(100) face of Cu2O with 5.6 bridging OH groups per square nanometer, as a model of natively oxidized copper, against amorphous SiO2 with 4.1 OH groups per square nanometer, initial uptake of tricarbonyl(trimethylenemethane)ruthenium after the inhibitor butanethiol (100 Pa; a layer with a one-molecule gap in each cell wherever it stays), precursor at 10 Pa
functional: transition-state theory on optB88-vdW//r2SCAN+rVV10 (no better than guessing on published processes)
remark: r2SCAN+rVV10 missed its lab check on sticking probabilities; first steps on ideal surfaces, not a film's selectivity; one patch of a glass that a learned potential made; the limits are for a further step that takes 1 s or no time; the reference surface relaxed to a lower form; the slab has a lower form; this approach missed its lab check on selectivity; uptake on oxidised Cu may be too low
lower-bound estimate of the decadic logarithm of the uptake-rate ratio of oxidised Cu to SiO2 at 250 °C: -33.3
lower-bound estimate of the decadic logarithm of the uptake-rate ratio of oxidised Cu to SiO2 at 350 °C: -27.9
upper limit of log10 of the uptake rate on oxidised Cu over that on SiO2 at 250 °C: -31.0
upper limit of log10 of the uptake rate on oxidised Cu over that on SiO2 at 350 °C: -23.9